At the HSE06 level, NiPdRu₂SiGe₃ [P1, #1] (P1 configuration, 17% heteroatomic pairs) shows a computed energy band gap of 0.00 eV.